First-principles data

TiW (Fd$\bar{3}$m, cubic), inner-shell 2p electrons of Ti atoms, reference: titanium, in space group 194 by r2SCAN meta-GGA -> chemical shift of the core level -0.37 eV, final-state contribution to the CLS 0.26 eV
Zr$_{4}$AuSnC$_{2}$ (P$\bar{6}$m2, hexagonal) by r2SCAN meta-GGA -> EFG V$_{zz}$ (C) 0.10 ×10²¹ V/m²
amorphous La2O3, C on La's site, mean over sites by r2SCAN meta-GGA (remark: the same calculation in HSE06 failed its lab check; a learned potential made the glass) -> E(0/+) - E$_{VBM}$ 3.33 eV, E(-/0) - E$_{VBM}$ 1.86 eV, E(-/+) - E$_{VBM}$ 2.59 eV
KAu(IO$_{3}$)$_{4}$ (P1, triclinic) by r2SCAN meta-GGA -> square root of the per-axis mean-square displacement (MSD) of K at 298 K 0.147 Å, square root of the per-axis mean-square displacement (MSD) of Au at 298 K 0.101 Å, square root of the per-axis mean-square displacement (MSD) of I at 298 K 0.108 Å, square root of the per-axis mean-square displacement (MSD) of O at 298 K 0.141 Å
MnPt$_{2}$Cu$_{5}$ (Pbam, orthorhombic) by r2SCAN with spin–orbit coupling -> magnetocrystalline anisotropy coefficient 0.39 MJ/m³, MCA energy 0.25 meV per magnetic atom
Mn$_{2}$FeSn$_{3}$ (Cmmm, orthorhombic) by r2SCAN meta-GGA -> N(E$_{F}$) with SOC 0.38 per eV per atom
glassy ZrO$_{2}$, point defect Pt$_\text{i}$, site-averaged by HSE06 hybrid DFT (remark: this method missed its lab check; a learned potential made the glass) -> vertical charge transition level above the VBM, charge -1 to 0 2.85 eV, vertical charge transition level below the CBM, charge -1 to 0 2.36 eV
CdIrTeO$_{6}$ (P$\bar{3}$1c, trigonal) by r2SCAN meta-GGA -> Ir-projected spin moment magnitude from a calculation with spin-orbit coupling 0.29 μB, total m$_{s}$ (with SOC) 0.64 μB per formula unit
BiCrSbO$_{6}$ (P4$_{2}$nm, tetragonal) by r2SCAN+U -> root mean square atomic displacement (O, ∥ c, 298 K) 0.071 Å, rms displacement of O perpendicular to c at 298 K 0.089 Å
NaAuSn (Pnma, orthorhombic), Au-197 Mossbauer data by r2SCAN meta-GGA -> quadrupole splitting ΔE$_{Q}$ of Au 1.97 mm/s, EFG V$_{zz}$ (Au) 18.5 ×10²¹ V/m², gold electric field gradient (EFG) asymmetry parameter 0.19
InSe(0001) (P6$_{3}$/mmc)/cubic C(110) by r2SCAN+rVV10 -> work of separation 0.34 J/m², interface dipole potential 0.04 eV
LuAuSi (P$\bar{6}$m2, hexagonal) by r2SCAN meta-GGA -> EFG V$_{zz}$ (Au) 14.2 ×10²¹ V/m², gold electric field gradient (EFG) asymmetry parameter 0.00, abs(C$_{Q}$) for Au 188 MHz, highest nuclear quadrupole resonance frequency of gold 94.0 MHz
Mg$_{3}$ZrIr$_{4}$ (P4/mmm, tetragonal) by r2SCAN meta-GGA -> EFG V$_{zz}$ (Ir) -4.83 ×10²¹ V/m², iridium electric field gradient (EFG) asymmetry parameter 0.86, abs(C$_{Q}$) for Ir 95.3 MHz, highest nuclear quadrupole resonance frequency of iridium 53.3 MHz
Ca2(C2O4)Cl2·2H2O (C2/m), holes by HSE06 with spin–orbit coupling -> Seebeck coefficient S at T = 300 K and doping concentration 1e+18 cm⁻³ 759 μV K⁻¹, Seebeck coefficient S at T = 300 K and doping concentration 1e+19 cm⁻³ 561 μV K⁻¹, Seebeck coefficient S at T = 300 K and doping concentration 1e+20 cm⁻³ 363 μV K⁻¹, Seebeck coefficient S at T = 300 K and doping concentration 1e+21 cm⁻³ 170 μV K⁻¹
SrZnAsO (P-3m1) by r2SCAN meta-GGA -> m* (hole polaron) 0.61 m0
CrMn$_{2}$FeN (P4/mmm, tetragonal) by r2SCAN meta-GGA -> elastic anisotropy (universal index) 2.1
SrLaAuS$_{3}$ (Cmcm, orthorhombic) by r2SCAN with spin–orbit coupling -> intrinsic thermopower at 900 K -734 μV K⁻¹
α-cadmium sulfate, T = 300 K by r2SCAN meta-GGA -> κ$_{lat}$ 1.6 W/(m·K), κ$_{lat}$ without phonon-isotope scattering 1.6 W/(m·K), lattice thermal conductivity of a polycrystal with 100 nm grains 1.4 W/(m·K), lattice thermal diffusivity (D$_{lat}$) 0.72 mm²/s, mode-heat-capacity-weighted average anharmonic linewidth as a percentage of frequency 4.4
Eu(SH)Br (P63mc) by r2SCAN with spin–orbit coupling -> orbital magnetic moment of europium with spins along c -0.012 μB, orbital moment per Eu atom (M ∥ a) -0.012 μB
Ba$_{3}$ZnRuIrO$_{9}$ (P$\bar{3}$m1, trigonal) by r2SCAN meta-GGA -> abs(C$_{Q}$) for Ir 265 MHz, highest nuclear quadrupole resonance frequency of iridium 136 MHz
Th$_{2}$RuPt$_{3}$Si$_{4}$ (P$\bar{4}$m2, tetragonal) by r2SCAN meta-GGA -> thorium electric field gradient (EFG) asymmetry parameter 0.21
PtGeS3 (C2/m) by HSE06 with spin–orbit coupling -> intrinsic thermopower at 900 K -670 μV K⁻¹
BaPtSn2 (R-3m) by r2SCAN meta-GGA -> EFG V$_{zz}$ (Pt) 11.5 ×10²¹ V/m², platinum electric field gradient (EFG) asymmetry parameter 0.00
Ca$_{3}$Al$_{2}$Si$_{2}$ (Immm, orthorhombic), valence-band holes by HSE06 with spin–orbit coupling -> Seebeck coefficient S at T = 900 K and doping concentration 1e+20 cm⁻³ -2 μV K⁻¹